| Formula | Symmetry | Theory | Bulk modulus [GPa] |
|---|---|---|---|
| YSc4AlN6 | No. 6 | PET-MAD-S 1.6+D3(BJ) (machine-learned potential) | 180 |
| ordered Cd0.25Zn0.75O | No. 160 | MACE-MPA-0 (machine-learned potential) | 113 |
| NaAg3F4 | No. 221 | PET-MAD-S 1.6 (machine-learned potential) | 67 |
| Hf2GeSi3N8 | No. 6 | MACE-MPA-0 (machine-learned potential) | 153 |